{"compound": "tetragonal Nb2Pt", "space_group": "I4/mcm, #140", "method": "r2SCAN+SOC", "average volume per atom [Å^3/atom]": 17.7}
{"compound": "orthorhombic TiSi2C3", "space_group": "Pmm2, #25", "system": "using the ZrSi2C3 cell parameters", "method": "HSE06 hybrid DFT", "mean distance to the closest neighbouring atom [Å]": 1.965, "average nearest-neighbor distance at the 4-coordinate Ti site [Å]": 2.064}
{"compound": "orthorhombic Ga2Al3P3As2", "space_group": "Imm2, #44", "method": "r2SCAN meta-GGA", "calculated min. direct gap [eV]": 1.905}
{"compound": "rhombohedral VPdS2", "space_group": "R-3m, #166", "method": "HSE06 hybrid DFT", "density of states within about 0.2 eV of the Fermi energy [states/eV per atom]": 0.249, "mean magnitude of the group velocity on the Fermi surface [10⁵ m/s]": 5.296}
{"compound": "tetragonal ZnGa2SiAs4", "space_group": "I-42m, #121", "method": "DFT (PBEsol)", "lowest zone-center optical phonon frequency (negative if imaginary) [1/cm]": 73.02}
{"compound": "orthorhombic YNiB2", "space_group": "Amm2, #38", "method": "DFT (PBEsol)", "remark": "without LO-TO splitting", "highest optical phonon frequency at Γ [1/cm]": 1010}
{"compound": "In3Al4P4As3", "space_group": "R3m", "system": "at 1 GPa", "method": "HSE06 hybrid DFT", "unit-cell parameter a [Å]": 4.041, "unit-cell parameter c [Å]": 69.50, "mass per unit volume [g/cc]": 4.059, "mean distance to the closest neighbouring atom [Å]": 2.438, "minimum first-shell coordination distance d_min of P [Å]": 2.350, "longest center-to-vertex distance in the P coordination polyhedron [Å]": 2.551}
{"compound": "InLa2Zn3Al4", "space_group": "P-4m2", "method": "PET-MAD-S 1.6 (machine-learned potential)", "elastic modulus C44 [GPa]": 52.46, "isotropic Poisson ratio (VRH)": 0.264, "vL (polycrystal) [km/s]": 4.820, "speed of sound (shear waves, polycrystal) [km/s]": 2.731, "Debye temperature ΘD from the average sound velocity [K]": 330.3}
{"compound": "SrZrCu2", "space_group": "P4/mmm", "method": "r2SCAN meta-GGA", "in-plane ρλ product [10⁻¹⁶ Ω m²]": 10.30, "ρλ along the c-axis [10⁻¹⁶ Ω m²]": 35.94}
{"compound": "Hg3ZnS3Te", "space_group": "Pm", "system": "on the lattice of Cd3ZnS3Te", "method": "r2SCAN meta-GGA", "remark": "without LO-TO splitting", "highest optical phonon frequency at Γ [1/cm]": 307}
{"compound": "rhombohedral Mg5S2Se2Te", "space_group": "R3m, #160", "method": "HSE06 hybrid DFT", "average volume per atom [Å^3/atom]": 26.2}
{"compound": "orthorhombic Ba4ZnCd", "space_group": "Cmmm, #65", "system": "-1.5% biaxial strain parallel to (001)", "method": "r2SCAN meta-GGA", "average volume per atom [Å^3/atom]": 44.8}
{"compound": "rhombohedral Sc4Au3In", "space_group": "R-3m, #166", "system": "at a pressure of 4.5 GPa", "method": "HSE06 hybrid DFT", "density of states within about 0.2 eV of the Fermi energy [states/eV per atom]": 0.480}
{"compound": "tetragonal Pb2GaNbO6", "space_group": "I4/m, #87", "method": "r2SCAN meta-GGA", "heat of formation [eV atom⁻¹]": -2.05}
{"compound": "rhombohedral RaCaSe2", "space_group": "R-3m, #166", "method": "HSE06 hybrid DFT", "average volume per atom [Å^3/atom]": 32.6}
{"compound": "hexagonal Ti4CuC2Sb", "space_group": "P-6m2, #187", "method": "HSE06 hybrid DFT", "remark": "doubtful: it includes the strain energy of another functional's geometry", "heat of formation [eV atom⁻¹]": -0.62}
{"compound": "cubic antiperovskite Ni3CuN", "lab value": "band gap 0 eV (perovskite, a metal, no gap)", "method": "PBEsol+SOC", "calculated electronic band gap [eV]": 0.00}
{"compound": "orthorhombic Y2SSe2", "space_group": "Immm, #71", "method": "mTASK", "harmonic mean of the directional hole effective masses [mₑ]": 0.540}
{"compound": "triclinic Cd3As2O8", "space_group": "P-1, #2", "method": "HSE06 hybrid DFT", "calculated electronic band gap [eV]": 3.40}
{"compound": "tetragonal Fe4Pt5", "space_group": "I4/mmm, #139", "method": "r2SCAN meta-GGA", "lowest zone-center optical phonon frequency (negative if imaginary) [1/cm]": 47.53}
{"compound": "cubic VPtGa", "space_group": "F-43m, #216", "method": "SCAN", "average volume per atom [Å^3/atom]": 16.3}
{"compound": "orthorhombic GeSiO4", "space_group": "Cmmm, #65", "method": "r2SCAN meta-GGA", "remark": "without LO-TO splitting", "highest optical phonon frequency at Γ [1/cm]": 906}
{"compound": "monoclinic Sr2BaPbS4", "space_group": "P2/m, #10", "method": "PET-OMAD-S (machine-learned potential)", "lowest zone-center optical phonon frequency (negative if imaginary) [1/cm]": 37.15}
{"compound": "rhombohedral MgRh5", "space_group": "R32, #155", "system": "-2.4% biaxial strain parallel to (0001)", "method": "HSE12s", "average volume per atom [Å^3/atom]": 13.3}
{"compound": "AgLi2LaP2", "space_group": "P-3m1", "system": "+1.5% uniaxial strain along [0001]", "method": "r2SCAN+SOC", "ΔE vs. the undeformed cell [meV/atom]": 1.483, "σ_uniaxial (tensile > 0) [GPa]": 1.728}
{"compound": "cubic Zr3TiO", "space_group": "Pm-3m, #221", "method": "HSEsol+SOC", "lowest zone-center optical phonon frequency (negative if imaginary) [1/cm]": 169.8}
{"compound": "monoclinic Sr2Ca4P3At3", "space_group": "C2/m, #12", "method": "r2SCAN+D3(BJ)", "remark": "doubtful: it includes the strain energy of another functional's geometry", "enthalpy of mixing ΔH_mix from the R-3m end members Sr2PAt and Ca2PAt [meV/atom]": 7.502}
{"compound": "Ti3TaNb2W3Al3", "space_group": "Cmm2", "method": "r2SCAN meta-GGA", "mass per unit volume [g/cc]": 9.613, "mean distance to the closest neighbouring atom [Å]": 2.754, "unit-cell parameter a [Å]": 4.637, "b-axis lattice constant [Å]": 13.91, "unit-cell parameter c [Å]": 6.121, "average distance d_avg from Nb to the 14 nearest atoms [Å]": 2.969}
{"compound": "tetragonal AgAu5Cd2", "space_group": "I4/mmm, #139", "method": "SOGGA", "density of states within about 0.2 eV of the Fermi energy [states/eV per atom]": 0.298}
{"compound": "RbK2TlBr4", "space_group": "P2/m", "system": "+3.6% biaxial strain in the (001) plane", "method": "MACE-MPA-0 (machine-learned potential)", "average volume per atom [Å^3/atom]": 40.3}
{"compound": "monoclinic MoGeSi", "space_group": "C2/m, #12", "method": "SCAN", "remark": "doubtful: it includes the strain energy of another functional's geometry", "heat of formation [eV atom⁻¹]": -0.30}
{"compound": "ZnAl2SnN4", "space_group": "I-4", "method": "r2SCAN meta-GGA", "mass per unit volume [g/cc]": 5.168, "mean distance to the closest neighbouring atom [Å]": 1.932, "unit-cell parameter a [Å]": 4.572, "unit-cell parameter c [Å]": 9.040, "average nearest-neighbor distance at the 4-coordinate Al site [Å]": 1.891}